Relaxed structures from a DFT study of interstitial F at the metastable form of the coincidence interface of C54 TiSi2(001) with N-terminated wurtzite AlN(000-1)

They can include metastable forms and reference structures, such as a clean host or a free molecule. Learned potentials proposed many of the starting structures, and made any amorphous part.

A slab (Al36FN36Si54Ti27, net moment 5 μB), relaxed in r2SCAN with the first 30 atoms held:
154
Lattice="9.5153 0 0 4.7153 8.2648 0 0 0 36.88" pbc="T T F"
N 11.171 5.067 13.536
N 3.264 2.288 13.556
N 4.846 5.055 13.551
N 8.016 5.071 13.63
N 9.573 7.799 13.648
N 6.41 7.801 13.685
N 6.425 2.31 13.767
N 9.617 2.317 13.761
N 12.746 7.788 13.779
Al 3.284 0.491 14.213
Al 4.761 3.267 14.203
Al 11.278 3.281 14.186
Al 6.401 5.943 14.205
Al 12.765 5.861 14.19
Al 9.617 5.959 14.163
Al 6.406 0.45 14.312
Al 9.639 0.461 14.348
Al 8.016 3.275 14.295
Si 3.304 4.128 16.388
Si 3.281 1.24 16.669
Si 5.774 5.519 16.674
Si 10.285 5.495 16.679
Si 0.882 0.023 16.814
Si 5.889 0.046 16.786
Ti 5.778 2.685 16.751
Ti 10.445 2.698 16.806
Si 8.1 3.957 16.783
Ti 8.064 6.863 16.813
Ti 12.829 6.898 16.798
Si 8.169 1.311 16.921
N 3.279 0.467 6.531
N 8.025 3.222 6.502
N 12.767 5.977 6.547
N 6.453 0.467 6.555
N 9.625 0.471 6.557
N 4.849 3.222 6.576
N 11.195 3.221 6.565
N 6.425 5.976 6.56
N 9.597 5.973 6.578
Al 3.226 2.26 6.867
Al 6.495 2.332 6.881
Al 9.591 2.356 6.861
Al 7.978 5.007 6.864
Al 11.238 5.04 6.87
Al 4.818 5.105 6.871
Al 6.461 7.807 6.862
Al 9.531 7.844 6.882
Al 12.757 7.755 6.883
N 3.281 2.316 8.842
N 6.425 2.283 8.829
N 9.605 2.274 8.834
N 4.85 5.032 8.842
N 8.02 5.062 8.836
N 11.156 5.059 8.846
N 6.374 7.818 8.831
N 9.612 7.804 8.831
N 12.752 7.849 8.83
Al 3.273 0.463 9.231
Al 12.765 5.985 9.218
Al 6.458 0.469 9.345
Al 9.616 0.472 9.349
Al 4.858 3.212 9.316
Al 8.025 3.212 9.264
Al 11.183 3.213 9.253
Al 6.425 5.982 9.27
Al 9.59 5.978 9.312
N 3.276 0.451 11.196
N 4.869 3.21 11.234
N 11.181 3.212 11.207
N 6.431 5.987 11.211
N 9.585 5.987 11.224
N 12.77 5.998 11.188
N 6.461 0.471 11.289
N 9.614 0.469 11.295
N 8.021 3.211 11.254
Al 4.843 5.064 11.65
Al 11.184 5.06 11.63
Al 3.263 2.289 11.653
Al 8.007 5.061 11.694
Al 6.417 7.807 11.733
Al 9.57 7.811 11.714
Al 6.439 2.308 11.765
Al 9.615 2.309 11.755
Al 12.756 7.797 11.775
Si 4.47 3.387 18.813
Ti 11.667 4.773 18.779
Ti 4.54 0.639 18.869
Si 2.23 2.04 18.874
Si 6.929 2.03 18.921
Si 9.269 3.378 18.928
Ti 6.904 4.778 18.887
Si 4.565 6.166 18.87
Si 9.325 6.167 18.888
Si 6.838 7.519 18.907
Si 11.615 7.512 18.916
Ti 9.311 0.638 19.023
Ti 6.936 0.631 21.043
Ti 2.16 0.653 21.035
Si 4.57 2.059 20.997
Si 2.114 3.394 21
Si 6.88 3.381 21.04
Ti 4.536 4.76 21.009
Ti 9.281 4.788 21.046
Si 11.706 6.133 21.001
Si 6.939 6.17 21.044
Si 9.231 7.527 21.026
Si 9.32 2.059 21.08
Si 4.485 7.476 21.078
Si 5.691 1.335 23.118
Si 3.309 5.436 23.149
Ti 10.464 6.819 23.131
Si 0.942 1.323 23.167
Ti 3.35 2.716 23.156
Ti 8.101 2.726 23.193
Si 5.76 4.111 23.157
Si 10.527 4.091 23.16
Si 8.05 5.436 23.187
Ti 5.711 6.827 23.19
Si 8.098 8.233 23.155
Si 12.865 8.235 23.17
Si 10.442 8.249 25.193
Si 3.301 1.327 25.284
Si 8.064 1.341 25.335
Ti 5.724 2.692 25.269
Ti 10.489 2.707 25.309
Si 3.366 4.116 25.329
Si 5.751 5.399 25.334
Si 10.471 5.448 25.294
Ti 8.084 6.849 25.308
Ti 12.879 6.83 25.274
Si 5.699 8.26 25.278
Si 8.122 4.104 25.391
Si 11.597 7.648 27.233
Ti 4.478 0.562 27.362
Si 4.557 3.385 27.369
Si 9.431 3.442 27.425
Si 4.691 6.191 27.412
Si 9.383 6.162 27.421
Si 6.759 7.602 27.44
Ti 9.264 0.648 27.459
Si 2.157 1.858 27.535
Si 6.827 1.947 27.464
Ti 11.698 4.924 27.558
Ti 6.934 4.79 27.696
Si 8.293 2.473 29.22
Si 4.054 2.062 29.334
Si 8.084 6.954 29.281
Si 12.984 7.046 29.276
Ti 10.489 7.544 29.437
Ti 4.515 4.666 29.469
Si 1.94 3.226 29.604
Ti 9.371 4.77 29.59
F 6.315 4.723 29.958
Si 11.705 5.443 30.392

A slab (Al36FN36Si54Ti27), relaxed in r2SCAN with the first 30 atoms held:
154
Lattice="9.5153 0 0 4.7153 8.2648 0 0 0 36.88" pbc="T T F"
N 11.171 5.067 13.536
N 3.264 2.288 13.556
N 4.846 5.055 13.551
N 8.016 5.071 13.63
N 9.573 7.799 13.648
N 6.41 7.801 13.685
N 6.425 2.31 13.767
N 9.617 2.317 13.761
N 12.746 7.788 13.779
Al 3.284 0.491 14.213
Al 4.761 3.267 14.203
Al 11.278 3.281 14.186
Al 6.401 5.943 14.205
Al 12.765 5.861 14.19
Al 9.617 5.959 14.163
Al 6.406 0.45 14.312
Al 9.639 0.461 14.348
Al 8.016 3.275 14.295
Si 3.304 4.128 16.388
Si 3.281 1.24 16.669
Si 5.774 5.519 16.674
Si 10.285 5.495 16.679
Si 0.882 0.023 16.814
Si 5.889 0.046 16.786
Ti 5.778 2.685 16.751
Ti 10.445 2.698 16.806
Si 8.1 3.957 16.783
Ti 8.064 6.863 16.813
Ti 12.829 6.898 16.798
Si 8.169 1.311 16.921
N 4.135 1.161 6.132
N 5.44 0.933 6.225
N 3.351 0.144 6.29
N 9.633 0.486 6.453
N 7.975 3.175 6.47
N 11.155 3.221 6.475
F 4.858 3.496 6.504
N 9.61 5.8 6.519
N 12.752 5.951 6.548
N 6.455 5.983 6.573
Al 9.58 2.304 6.8
Al 8.001 4.989 6.828
Al 6.342 7.787 6.809
Al 6.469 2.385 6.895
Al 3.164 2.557 6.932
Al 11.183 5.007 6.855
Al 4.865 5.285 6.946
Al 9.575 7.479 6.933
Al 13.042 7.663 6.93
N 3.32 2.302 8.767
N 6.389 2.277 8.774
N 9.592 2.298 8.831
N 4.836 5.036 8.849
N 9.594 7.805 8.793
N 6.435 7.86 8.787
N 12.71 7.853 8.784
N 8.003 5.02 8.864
N 11.188 5.035 8.884
Al 6.454 5.993 9.22
Al 3.289 0.459 9.308
Al 9.63 0.5 9.274
Al 8.021 3.203 9.266
Al 11.161 3.209 9.255
Al 9.585 5.922 9.262
Al 12.74 5.976 9.26
Al 6.434 0.468 9.35
Al 4.865 3.228 9.364
N 3.287 0.463 11.213
N 4.867 3.211 11.243
N 11.193 3.196 11.204
N 6.429 6.001 11.191
N 9.585 5.989 11.203
N 12.774 6.011 11.203
N 6.455 0.473 11.275
N 9.613 0.462 11.256
N 8.008 3.197 11.26
Al 11.181 5.059 11.615
Al 3.261 2.295 11.688
Al 9.612 2.299 11.739
Al 4.851 5.083 11.654
Al 8.002 5.062 11.668
Al 6.408 7.808 11.732
Al 9.576 7.796 11.728
Al 6.441 2.305 11.792
Al 12.762 7.805 11.78
Si 4.47 3.387 18.814
Ti 11.666 4.773 18.779
Ti 4.54 0.639 18.869
Si 2.229 2.041 18.874
Si 6.93 2.029 18.921
Si 9.27 3.377 18.927
Ti 6.906 4.779 18.887
Si 4.564 6.165 18.871
Si 9.326 6.169 18.887
Si 6.84 7.518 18.906
Si 11.615 7.511 18.918
Ti 9.311 0.637 19.023
Ti 6.937 0.631 21.047
Ti 2.162 0.652 21.033
Si 4.573 2.058 21
Si 2.113 3.393 20.998
Si 6.881 3.383 21.039
Ti 4.535 4.76 21.011
Ti 9.28 4.788 21.042
Si 11.706 6.132 21.004
Si 6.937 6.169 21.044
Si 9.233 7.529 21.026
Si 9.323 2.056 21.077
Si 4.486 7.474 21.078
Si 5.692 1.332 23.126
Ti 10.464 6.822 23.135
Si 0.948 1.316 23.163
Ti 3.348 2.719 23.155
Ti 8.107 2.723 23.185
Si 5.76 4.11 23.156
Si 10.526 4.099 23.152
Si 3.307 5.434 23.159
Si 8.055 5.442 23.181
Ti 5.71 6.827 23.19
Si 8.098 8.234 23.153
Si 12.864 8.226 23.177
Si 10.451 8.241 25.211
Si 3.305 1.325 25.279
Si 8.071 1.332 25.326
Ti 5.716 2.702 25.273
Ti 10.48 2.701 25.283
Si 3.373 4.113 25.338
Si 5.724 5.405 25.325
Si 10.479 5.441 25.297
Ti 12.877 6.827 25.296
Ti 8.083 6.855 25.305
Si 5.694 8.256 25.292
Si 8.128 4.101 25.364
Si 11.596 7.633 27.271
Ti 4.482 0.558 27.38
Si 6.788 1.91 27.412
Si 4.52 3.296 27.449
Si 9.425 3.44 27.401
Si 9.374 6.159 27.429
Si 6.776 7.619 27.442
Ti 9.251 0.655 27.497
Si 2.173 1.939 27.464
Si 4.733 6.171 27.457
Ti 6.96 4.775 27.57
Ti 11.724 4.907 27.558
Si 8.071 2.618 29.186
Si 7.959 6.73 29.316
Si 12.968 6.994 29.298
Si 4.647 2.032 29.537
Si 2.274 3.163 29.547
Ti 4.579 4.622 29.544
Ti 10.42 7.475 29.466
Ti 9.405 4.701 29.573
Si 11.719 5.355 30.389

A slab (Al36N36Si54Ti27, net moment 0.9 μB), relaxed in r2SCAN with the first 30 atoms held:
153
Lattice="9.5153 0 0 4.7153 8.2648 0 0 0 36.88" pbc="T T F"
N 11.171 5.067 13.536
N 3.264 2.288 13.556
N 4.846 5.055 13.551
N 8.016 5.071 13.63
N 9.573 7.799 13.648
N 6.41 7.801 13.685
N 6.425 2.31 13.767
N 9.617 2.317 13.761
N 12.746 7.788 13.779
Al 3.284 0.491 14.213
Al 4.761 3.267 14.203
Al 11.278 3.281 14.186
Al 6.401 5.943 14.205
Al 12.765 5.861 14.19
Al 9.617 5.959 14.163
Al 6.406 0.45 14.312
Al 9.639 0.461 14.348
Al 8.016 3.275 14.295
Si 3.304 4.128 16.388
Si 3.281 1.24 16.669
Si 5.774 5.519 16.674
Si 10.285 5.495 16.679
Si 0.882 0.023 16.814
Si 5.889 0.046 16.786
Ti 5.778 2.685 16.751
Ti 10.445 2.698 16.806
Si 8.1 3.957 16.783
Ti 8.064 6.863 16.813
Ti 12.829 6.898 16.798
Si 8.169 1.311 16.921
N 4.141 1.245 6.141
N 5.435 1.005 6.224
N 3.346 0.23 6.299
N 9.629 0.479 6.444
N 7.992 3.194 6.471
N 11.125 3.234 6.486
N 9.606 5.847 6.511
N 12.763 5.913 6.547
N 6.447 5.976 6.586
Al 9.575 2.293 6.804
Al 8.013 5.002 6.833
Al 6.343 7.795 6.801
Al 6.491 2.418 6.924
Al 11.163 5.019 6.853
Al 4.87 5.202 6.934
Al 9.565 7.527 6.926
Al 13.063 7.63 6.923
Al 3.15 2.624 6.969
N 3.301 2.307 8.796
N 6.405 2.275 8.796
N 9.587 2.291 8.834
N 9.593 7.822 8.789
N 12.713 7.838 8.774
N 6.436 7.858 8.778
N 4.84 5.027 8.855
N 8.01 5.023 8.864
N 11.18 5.039 8.883
Al 6.458 5.992 9.209
Al 3.284 0.461 9.312
Al 9.629 0.493 9.275
Al 8.03 3.21 9.281
Al 11.146 3.214 9.268
Al 9.585 5.936 9.258
Al 12.738 5.967 9.257
Al 6.442 0.462 9.352
Al 4.866 3.22 9.35
N 3.284 0.461 11.215
N 4.868 3.208 11.238
N 11.187 3.198 11.21
N 6.428 6.001 11.185
N 9.585 5.994 11.201
N 12.775 6.006 11.199
N 6.459 0.47 11.275
N 9.613 0.459 11.254
N 8.01 3.2 11.264
Al 11.178 5.061 11.618
Al 3.261 2.297 11.685
Al 9.611 2.297 11.746
Al 4.852 5.078 11.654
Al 8.003 5.066 11.669
Al 6.407 7.805 11.734
Al 9.576 7.799 11.73
Al 6.44 2.305 11.79
Al 12.764 7.8 11.783
Si 4.47 3.386 18.814
Ti 11.666 4.772 18.778
Ti 4.539 0.638 18.869
Si 2.23 2.04 18.874
Si 6.929 2.028 18.922
Si 9.27 3.376 18.927
Ti 6.905 4.778 18.887
Si 4.564 6.164 18.872
Si 9.326 6.168 18.887
Si 6.839 7.517 18.906
Si 11.615 7.51 18.918
Ti 9.311 0.636 19.022
Ti 6.937 0.63 21.047
Ti 2.162 0.651 21.033
Si 4.573 2.057 21
Si 2.113 3.392 20.998
Si 6.881 3.381 21.039
Ti 4.535 4.759 21.011
Ti 9.28 4.787 21.042
Si 11.705 6.131 21.003
Si 6.937 6.168 21.044
Si 9.233 7.527 21.026
Si 9.323 2.055 21.078
Si 4.486 7.473 21.078
Si 5.692 1.33 23.126
Ti 10.463 6.819 23.134
Si 0.948 1.314 23.163
Ti 3.348 2.716 23.155
Ti 8.106 2.72 23.185
Si 5.759 4.107 23.156
Si 10.525 4.096 23.152
Si 3.307 5.432 23.159
Si 8.054 5.439 23.181
Ti 5.709 6.825 23.189
Si 8.097 8.232 23.153
Si 12.864 8.224 23.177
Si 10.451 8.238 25.211
Si 3.305 1.323 25.278
Si 8.071 1.33 25.327
Ti 5.716 2.7 25.274
Ti 10.479 2.699 25.283
Si 3.373 4.111 25.338
Si 5.724 5.403 25.325
Si 10.478 5.438 25.297
Ti 12.877 6.824 25.295
Ti 8.082 6.853 25.305
Si 5.693 8.253 25.291
Si 8.128 4.099 25.364
Si 11.594 7.63 27.271
Ti 4.48 0.554 27.379
Si 6.786 1.905 27.413
Si 9.423 3.437 27.401
Si 9.375 6.156 27.43
Si 6.775 7.616 27.441
Ti 9.25 0.652 27.497
Si 2.173 1.936 27.464
Si 4.519 3.292 27.45
Si 4.731 6.167 27.456
Ti 6.959 4.771 27.57
Ti 11.723 4.904 27.558
Si 8.073 2.612 29.186
Si 7.959 6.729 29.314
Si 12.967 6.991 29.296
Si 4.644 2.027 29.537
Si 2.272 3.16 29.547
Ti 4.577 4.619 29.543
Ti 10.42 7.476 29.466
Ti 9.403 4.697 29.574
Si 11.717 5.353 30.387

A slab (Al36FN36Si54Ti27, net moment 5 μB), relaxed in r2SCAN with the first 30 atoms held:
154
Lattice="9.5153 0 0 4.7153 8.2648 0 0 0 36.88" pbc="T T F"
N 11.171 5.067 13.536
N 3.264 2.288 13.556
N 4.846 5.055 13.551
N 8.016 5.071 13.63
N 9.573 7.799 13.648
N 6.41 7.801 13.685
N 6.425 2.31 13.767
N 9.617 2.317 13.761
N 12.746 7.788 13.779
Al 3.284 0.491 14.213
Al 4.761 3.267 14.203
Al 11.278 3.281 14.186
Al 6.401 5.943 14.205
Al 12.765 5.861 14.19
Al 9.617 5.959 14.163
Al 6.406 0.45 14.312
Al 9.639 0.461 14.348
Al 8.016 3.275 14.295
Si 3.304 4.128 16.388
Si 3.281 1.24 16.669
Si 5.774 5.519 16.674
Si 10.285 5.495 16.679
Si 0.882 0.023 16.814
Si 5.889 0.046 16.786
Ti 5.778 2.685 16.751
Ti 10.445 2.698 16.806
Si 8.1 3.957 16.783
Ti 8.064 6.863 16.813
Ti 12.829 6.898 16.798
Si 8.169 1.311 16.921
N 3.279 0.467 6.53
N 8.025 3.222 6.501
N 12.767 5.977 6.547
N 6.453 0.467 6.555
N 9.625 0.471 6.556
N 4.849 3.222 6.576
N 11.194 3.221 6.565
N 6.425 5.976 6.559
N 9.597 5.973 6.578
Al 3.226 2.26 6.866
Al 6.496 2.332 6.88
Al 9.591 2.356 6.86
Al 7.978 5.007 6.864
Al 11.238 5.04 6.87
Al 4.818 5.106 6.87
Al 6.461 7.808 6.862
Al 9.531 7.844 6.882
Al 12.757 7.755 6.883
N 3.281 2.315 8.842
N 6.425 2.283 8.829
N 9.604 2.274 8.834
N 4.85 5.032 8.842
N 8.02 5.062 8.836
N 11.156 5.059 8.846
N 6.374 7.818 8.831
N 9.612 7.805 8.831
N 12.752 7.849 8.829
Al 3.273 0.463 9.231
Al 12.764 5.985 9.218
Al 6.458 0.469 9.345
Al 9.616 0.472 9.349
Al 4.858 3.212 9.317
Al 8.025 3.212 9.264
Al 11.183 3.213 9.252
Al 6.425 5.982 9.27
Al 9.59 5.978 9.312
N 3.276 0.451 11.196
N 4.869 3.21 11.234
N 11.181 3.212 11.206
N 6.431 5.987 11.211
N 9.585 5.987 11.224
N 12.77 5.998 11.188
N 6.461 0.472 11.289
N 9.614 0.469 11.295
N 8.021 3.211 11.253
Al 4.843 5.064 11.65
Al 11.184 5.06 11.63
Al 3.263 2.289 11.653
Al 8.006 5.061 11.694
Al 6.417 7.807 11.733
Al 9.57 7.812 11.714
Al 6.439 2.308 11.765
Al 9.615 2.309 11.755
Al 12.756 7.797 11.775
Si 4.469 3.388 18.814
Ti 11.668 4.774 18.779
Ti 4.54 0.639 18.87
Si 2.23 2.041 18.874
Si 6.929 2.03 18.921
Si 9.269 3.379 18.927
Ti 6.905 4.779 18.886
Si 4.566 6.166 18.87
Si 9.326 6.168 18.888
Si 6.84 7.52 18.907
Si 11.614 7.512 18.918
Ti 9.311 0.639 19.022
Ti 6.938 0.632 21.045
Ti 2.163 0.653 21.035
Si 4.573 2.06 20.997
Si 2.113 3.395 21
Si 6.88 3.384 21.035
Ti 4.535 4.763 21.01
Ti 9.282 4.788 21.046
Si 11.704 6.134 21.007
Si 6.938 6.17 21.041
Si 9.235 7.527 21.029
Si 9.323 2.058 21.077
Si 4.485 7.477 21.076
Si 5.689 1.327 23.121
Si 5.76 4.116 23.148
Ti 10.466 6.821 23.142
Si 0.945 1.322 23.166
Ti 3.35 2.719 23.154
Ti 8.102 2.723 23.181
Si 10.529 4.096 23.163
Si 3.31 5.442 23.159
Si 8.056 5.444 23.182
Ti 5.711 6.834 23.184
Si 8.101 8.231 23.157
Si 12.867 8.227 23.175
Si 10.463 8.245 25.22
Si 3.316 1.328 25.279
Si 8.071 1.334 25.316
Ti 5.727 2.703 25.251
Ti 10.497 2.701 25.308
Si 3.357 4.106 25.335
Si 5.729 5.42 25.313
Si 10.474 5.44 25.311
Ti 8.091 6.85 25.309
Ti 12.861 6.836 25.305
Si 5.694 8.255 25.285
Si 8.133 4.107 25.358
Si 11.548 7.651 27.332
Ti 4.478 0.554 27.378
Si 6.818 1.918 27.384
Si 4.612 3.441 27.358
Si 9.414 3.446 27.41
Si 4.718 6.191 27.441
Si 6.766 7.603 27.439
Ti 9.252 0.657 27.475
Si 2.173 1.846 27.498
Si 9.377 6.165 27.46
Ti 6.957 4.777 27.563
Ti 11.729 4.902 27.572
Si 8.114 2.57 29.178
Si 4.033 2.107 29.271
Si 7.906 6.711 29.328
Si 12.939 7.031 29.276
Ti 4.522 4.672 29.489
Si 1.925 3.178 29.602
Ti 9.355 4.706 29.592
Ti 10.37 7.476 29.672
Si 11.727 5.379 30.393
F 5.703 0.255 31.139

A slab (Al36FN36Si54Ti27, net moment 5 μB), relaxed in r2SCAN with the first 30 atoms held:
154
Lattice="9.5153 0 0 4.7153 8.2648 0 0 0 36.88" pbc="T T F"
N 11.171 5.067 13.536
N 3.264 2.288 13.556
N 4.846 5.055 13.551
N 8.016 5.071 13.63
N 9.573 7.799 13.648
N 6.41 7.801 13.685
N 6.425 2.31 13.767
N 9.617 2.317 13.761
N 12.746 7.788 13.779
Al 3.284 0.491 14.213
Al 4.761 3.267 14.203
Al 11.278 3.281 14.186
Al 6.401 5.943 14.205
Al 12.765 5.861 14.19
Al 9.617 5.959 14.163
Al 6.406 0.45 14.312
Al 9.639 0.461 14.348
Al 8.016 3.275 14.295
Si 3.304 4.128 16.388
Si 3.281 1.24 16.669
Si 5.774 5.519 16.674
Si 10.285 5.495 16.679
Si 0.882 0.023 16.814
Si 5.889 0.046 16.786
Ti 5.778 2.685 16.751
Ti 10.445 2.698 16.806
Si 8.1 3.957 16.783
Ti 8.064 6.863 16.813
Ti 12.829 6.898 16.798
Si 8.169 1.311 16.921
N 3.279 0.467 6.53
N 8.025 3.222 6.502
N 12.767 5.977 6.547
N 6.453 0.467 6.555
N 9.625 0.472 6.556
N 4.849 3.222 6.576
N 11.194 3.221 6.565
N 6.425 5.976 6.56
N 9.597 5.973 6.578
Al 3.225 2.26 6.866
Al 6.496 2.332 6.881
Al 9.592 2.356 6.86
Al 7.978 5.007 6.864
Al 11.238 5.04 6.869
Al 4.818 5.106 6.87
Al 6.461 7.808 6.862
Al 9.531 7.844 6.882
Al 12.757 7.755 6.883
N 3.281 2.315 8.842
N 6.425 2.283 8.829
N 9.604 2.274 8.835
N 4.85 5.032 8.842
N 8.02 5.062 8.836
N 11.156 5.059 8.846
N 6.374 7.818 8.831
N 9.612 7.805 8.831
N 12.752 7.849 8.829
Al 3.273 0.463 9.231
Al 12.764 5.985 9.218
Al 6.458 0.469 9.345
Al 9.616 0.472 9.349
Al 4.858 3.212 9.317
Al 8.025 3.212 9.264
Al 11.183 3.213 9.252
Al 6.425 5.982 9.27
Al 9.59 5.978 9.312
N 3.276 0.451 11.196
N 4.869 3.21 11.234
N 11.181 3.212 11.206
N 6.431 5.987 11.211
N 9.585 5.987 11.224
N 12.77 5.998 11.188
N 6.461 0.472 11.289
N 9.614 0.469 11.295
N 8.021 3.211 11.253
Al 4.843 5.064 11.65
Al 11.184 5.06 11.629
Al 3.262 2.289 11.653
Al 8.006 5.061 11.694
Al 6.417 7.807 11.733
Al 9.57 7.812 11.714
Al 6.439 2.308 11.765
Al 9.615 2.31 11.755
Al 12.756 7.797 11.775
Si 4.47 3.388 18.817
Ti 11.665 4.774 18.782
Ti 4.538 0.639 18.871
Si 2.231 2.043 18.873
Si 6.929 2.027 18.922
Si 9.269 3.374 18.925
Ti 6.906 4.776 18.887
Si 4.563 6.163 18.873
Si 9.325 6.169 18.885
Si 6.841 7.518 18.904
Si 11.614 7.512 18.92
Ti 9.311 0.637 19.021
Ti 2.162 0.652 21.029
Si 4.574 2.056 21.003
Si 2.107 3.396 21.004
Si 6.882 3.383 21.041
Ti 4.533 4.762 21.018
Ti 9.282 4.786 21.038
Si 11.702 6.134 21.009
Si 6.936 6.165 21.036
Si 9.24 7.526 21.027
Ti 6.938 0.633 21.052
Si 9.326 2.055 21.077
Si 4.482 7.475 21.074
Si 5.693 1.339 23.14
Ti 10.462 6.824 23.146
Si 8.103 8.239 23.143
Si 0.948 1.312 23.166
Ti 3.343 2.724 23.154
Ti 8.11 2.715 23.182
Si 5.752 4.095 23.164
Si 10.524 4.112 23.172
Si 3.299 5.443 23.171
Si 8.056 5.437 23.162
Ti 5.71 6.826 23.172
Si 12.873 8.227 23.186
Si 10.467 8.249 25.225
Si 3.318 1.331 25.267
Si 8.086 1.324 25.31
Ti 5.733 2.701 25.317
Ti 10.485 2.695 25.296
Si 3.341 4.113 25.338
Si 8.126 4.102 25.327
Si 5.694 5.424 25.294
Ti 8.085 6.847 25.272
Ti 12.857 6.84 25.327
Si 5.737 8.228 25.289
Si 10.438 5.476 25.351
Si 11.539 7.667 27.342
Ti 4.528 0.617 27.35
Ti 9.264 0.6 27.441
Si 4.475 3.327 27.421
Si 9.39 3.498 27.386
Si 6.84 7.564 27.389
Si 2.15 1.841 27.504
Ti 6.889 4.782 27.463
Si 4.718 6.187 27.487
Si 9.189 6.215 27.507
Si 6.903 1.958 27.561
Ti 11.7 4.931 27.57
Si 12.865 7.066 29.305
Si 8.904 2.209 29.355
Si 4.586 2.028 29.475
Si 2.126 3.16 29.516
Ti 4.501 4.648 29.523
Ti 10.207 7.312 29.544
Si 6.759 3.34 29.597
Ti 9.302 4.761 29.588
Si 11.726 5.342 30.387
F 8.83 6.439 30.653

A slab (Al36N36Si54Ti27, net moment 4.4 μB), relaxed in r2SCAN with the first 30 atoms held:
153
Lattice="9.5153 0 0 4.7153 8.2648 0 0 0 36.88" pbc="T T F"
N 11.171 5.067 13.536
N 3.264 2.288 13.556
N 4.846 5.055 13.551
N 8.016 5.071 13.63
N 9.573 7.799 13.648
N 6.41 7.801 13.685
N 6.425 2.31 13.767
N 9.617 2.317 13.761
N 12.746 7.788 13.779
Al 3.284 0.491 14.213
Al 4.761 3.267 14.203
Al 11.278 3.281 14.186
Al 6.401 5.943 14.205
Al 12.765 5.861 14.19
Al 9.617 5.959 14.163
Al 6.406 0.45 14.312
Al 9.639 0.461 14.348
Al 8.016 3.275 14.295
Si 3.304 4.128 16.388
Si 3.281 1.24 16.669
Si 5.774 5.519 16.674
Si 10.285 5.495 16.679
Si 0.882 0.023 16.814
Si 5.889 0.046 16.786
Ti 5.778 2.685 16.751
Ti 10.445 2.698 16.806
Si 8.1 3.957 16.783
Ti 8.064 6.863 16.813
Ti 12.829 6.898 16.798
Si 8.169 1.311 16.921
N 3.279 0.467 6.528
N 8.025 3.222 6.5
N 12.767 5.977 6.545
N 6.453 0.467 6.555
N 9.625 0.472 6.556
N 4.849 3.221 6.575
N 11.195 3.221 6.565
N 6.425 5.976 6.559
N 9.597 5.974 6.577
Al 3.224 2.26 6.865
Al 6.496 2.332 6.88
Al 9.592 2.357 6.859
Al 7.981 5.005 6.865
Al 11.238 5.038 6.868
Al 4.815 5.104 6.871
Al 6.461 7.811 6.863
Al 9.531 7.845 6.881
Al 12.756 7.755 6.882
N 3.282 2.315 8.842
N 6.425 2.283 8.828
N 9.604 2.273 8.834
N 4.852 5.033 8.841
N 8.018 5.063 8.835
N 11.156 5.06 8.845
N 6.374 7.817 8.83
N 9.612 7.805 8.83
N 12.752 7.849 8.829
Al 3.274 0.463 9.231
Al 11.183 3.213 9.248
Al 12.764 5.986 9.218
Al 6.458 0.47 9.344
Al 9.615 0.472 9.348
Al 4.858 3.211 9.316
Al 8.025 3.211 9.264
Al 6.425 5.982 9.275
Al 9.59 5.979 9.311
N 3.276 0.451 11.196
N 4.869 3.21 11.234
N 11.181 3.212 11.204
N 6.431 5.987 11.213
N 9.584 5.987 11.223
N 12.771 5.998 11.188
N 6.461 0.472 11.289
N 9.614 0.469 11.295
N 8.021 3.212 11.253
Al 11.184 5.06 11.629
Al 3.262 2.29 11.652
Al 4.842 5.064 11.651
Al 8.007 5.061 11.695
Al 6.417 7.808 11.734
Al 9.57 7.812 11.714
Al 6.439 2.308 11.765
Al 9.616 2.31 11.755
Al 12.756 7.797 11.775
Si 4.47 3.387 18.818
Ti 11.665 4.773 18.781
Ti 4.539 0.639 18.871
Si 2.231 2.043 18.875
Si 6.93 2.028 18.922
Si 9.268 3.375 18.926
Ti 6.906 4.776 18.887
Si 4.563 6.163 18.873
Si 9.325 6.168 18.886
Si 6.841 7.518 18.904
Si 11.616 7.513 18.92
Ti 9.312 0.638 19.021
Ti 2.163 0.652 21.031
Si 4.573 2.057 21.004
Si 2.107 3.396 21.006
Si 6.882 3.383 21.041
Ti 4.534 4.761 21.018
Ti 9.283 4.786 21.04
Si 11.704 6.133 21.006
Si 6.938 6.165 21.036
Si 9.239 7.527 21.027
Ti 6.937 0.633 21.051
Si 9.326 2.055 21.077
Si 4.483 7.476 21.073
Si 5.695 1.341 23.141
Ti 10.462 6.822 23.14
Si 8.103 8.236 23.148
Si 0.948 1.313 23.166
Ti 3.342 2.723 23.155
Ti 8.111 2.717 23.182
Si 5.752 4.095 23.168
Si 10.524 4.117 23.182
Si 3.298 5.439 23.168
Si 8.054 5.438 23.166
Ti 5.71 6.823 23.171
Si 12.87 8.226 23.182
Si 10.461 8.246 25.215
Si 3.319 1.332 25.266
Si 8.09 1.326 25.305
Ti 5.733 2.7 25.325
Ti 10.489 2.693 25.298
Si 3.342 4.117 25.341
Si 8.126 4.106 25.325
Si 5.694 5.419 25.299
Ti 8.087 6.844 25.287
Ti 12.866 6.836 25.319
Si 5.74 8.226 25.283
Si 10.43 5.484 25.36
Ti 4.528 0.627 27.338
Si 11.564 7.668 27.305
Ti 9.268 0.604 27.43
Si 4.475 3.332 27.43
Si 9.378 3.493 27.376
Si 6.827 7.576 27.385
Si 2.154 1.845 27.527
Ti 6.895 4.789 27.481
Si 4.72 6.182 27.497
Si 6.908 1.958 27.58
Ti 11.685 4.942 27.582
Si 9.147 6.246 27.582
Si 12.904 7.048 29.306
Si 8.945 2.178 29.351
Si 4.6 2.026 29.487
Si 2.122 3.193 29.536
Ti 4.48 4.635 29.546
Ti 10.339 7.439 29.451
Si 6.793 3.363 29.614
Ti 9.309 4.682 29.562
Si 11.646 5.393 30.394
